Calculated properties

Crystal, System, Functional, Remark, Calculated host Eg without dopants [eV]
"H-substituted In₂O₃ (Ia-3, 2.08% of O atoms replaced, dopant density 9.5×10²⁰ cm⁻³)", "periodic dopants in the neutral charge state, lattice vectors of the r2SCAN-relaxed undoped host, spin-orbit effects omitted", LAK on r²SCAN geometries, not checked against measurements, 1.913